Simulation summary

With PBEsol, we obtain for La2BC (space group C2/m) a formation energy of -0.3 eV per atom.
Calculations on TiPd5Au4 intermetallic (space group Cmmm) with r²SCAN yield a calculated band gap of 0.0 eV.
Calculations on Li2NiSn intermetallic (space group F-43m) with r2SCAN+rVV10 yield a density of 5.59 g/cm³, an energy above competing phases of 20 meV/atom, a cohesive energy of 3.23 eV/atom and a states at Fermi level of 0.42 per eV per atom.
With r²SCAN, we obtain for the vanadium silicide V7Si (space group I4/mmm) a formation energy of -0.2 eV per atom.
Calculations on the lithium zirconium nitride Li23Zr12N23 (space group P31m) with r²SCAN yield a volume of 10 Å³ per atom.
Calculations on a (1 0 0)-oriented surface of radium niobium oxide RaNbO3 (space group Pm-3m) with r2SCAN+rVV10 yield a surface energy of 1.4 J/m².
Calculations on Y2PdSn6 intermetallic (space group Cmmm) with r²SCAN yield a bulk modulus of 68 GPa.
Calculations on GaZr4Se4S4 (space group F-43m) with r²SCAN yield a density of 4.70 g/cm³, an energy above competing phases of 72 meV/atom, a cohesive energy of 5.16 eV/atom and a states at Fermi level of 0.43 per eV per atom.
Calculations on ordered MgSe0.75S0.25 (space group P-43m) with r2SCAN+rVV10 yield a shear modulus of 18 GPa and a Young's modulus of 48 GPa.
Calculations on the (010) surface of Nb7O8 (space group Cmmm) (slab: large) with the study of adsorption in BEEF-vdW (on RPBE's structures) yield a spread of the adsorption energy of H over BEEF-vdW's ensemble of 0.18 eV.
With r²SCAN, we obtain for ThB2O5 (space group P321) a hole self-trapping energy of 0.55 eV and a depth of the self-trapped hole's level of 2.03 eV.
With r²SCAN, we obtain for the (130) surface of Sr2SbO2(PO4) (space group Cmc21) a semilocal ionisation energy of 5.13 eV and a semilocal electron affinity of 1.91 eV.